First-principles data

When the etch step (*Si)2(*SiCl)GeCl + HCl(g) → (*Si)2GeCl2 + *SiHCl (HCl breaking the Ge-Si dimer bond; Ge in place of the reacting Si atom) on Si(100)-(2×1) passivated with one Cl per dimer atom (two per dimer) (in-plane supercell area: 1.18 nm2) is calculated with transition-state theory on rev-vdW-DF2//r2SCAN+rVV10 (remark: r2SCAN+rVV10 missed its lab check on barriers; a lower path may exist), the log10 of the rate per empty site in s⁻¹ for gas-phase reactant at 1 Torr crossing the barrier at 25 °C is -24.1, the log10 of the rate per empty site in s⁻¹ for gas-phase reactant at 1 Torr crossing the barrier at 250 °C is -12.5, the log10 of the rate per empty site in s⁻¹ for gas-phase reactant at 1 Torr crossing the barrier at 600 °C is -6.1, the log10 of the first-order rate constant in s⁻¹ for reaction of the adsorbed reactant at 25 °C is -17.5 and the log10 of the first-order rate constant in s⁻¹ for reaction of the adsorbed reactant at 250 °C is -4.9. We ran transition-state theory on HSE06-D3(BJ)//r2SCAN+rVV10 on the etch step (*O)SiF3 + HF(g) → *OH + SiF4(g) (HF breaking the last Si-O back bond, with a neighbouring group of the surface as the proton's relay; once the site has reacted with 2 HF) on amorphous SiO2 with 4.1 OH per nm² (at a site where one Si atom starts bonded to F at 1.56, F at 1.57, F at 1.57, O at 1.60 Å, 1.45 nm² cell) (remark: r2SCAN+rVV10 missed its lab check on barriers; a lower path may exist; one patch of a glass that a learned potential made; one site of one small amorphous model; the surface is metastable, as it has a lower form) and found that its log10 of the rate per empty site in s⁻¹ for gas-phase reactant at 1 Torr crossing the barrier at 25 °C is -3.0, its log10 of the rate per empty site in s⁻¹ for gas-phase reactant at 1 Torr crossing the barrier at 250 °C is -1.1, its log10 of the rate per empty site in s⁻¹ for gas-phase reactant at 1 Torr crossing the barrier at 600 °C is -0.1, its log10 of the first-order rate constant in s⁻¹ for reaction of the adsorbed reactant at 25 °C is -2.0, its log10 of the first-order rate constant in s⁻¹ for reaction of the adsorbed reactant at 250 °C is 3.7 and its log10 of the first-order rate constant in s⁻¹ for reaction of the adsorbed reactant at 600 °C is 6.7. We ran transition-state theory on RPBE//r2SCAN+rVV10 on the etch step (*Ge)(*Si)SiF2 + HF(g) → (*Si)SiF3 + *GeH (HF breaking the Si-Ge back bond; once the site has reacted with 1 F2) on Si0.5Ge0.5(100)-(2×1), with one F on each dimer atom (at a site where one Si atom starts bonded to F at 1.59, F at 1.59, Si at 2.34, Ge at 2.38 Å, 1.22 nm² cell) (remark: r2SCAN+rVV10 missed its lab check on barriers; one random arrangement of the alloy) and found that its log10 of the rate per empty site in s⁻¹ for gas-phase reactant at 1 Torr crossing the barrier at 25 °C is -19.7, its log10 of the rate per empty site in s⁻¹ for gas-phase reactant at 1 Torr crossing the barrier at 250 °C is -10.3 and its log10 of the rate per empty site in s⁻¹ for gas-phase reactant at 1 Torr crossing the barrier at 600 °C is -5.2.